Crystal & Symmetry & Case & Functional & WF [eV] \\
\hline
NiPdSi2(100) & P2_1, no. 4 & 4.5 Å film & DFT-r2SCAN & 4.79 \\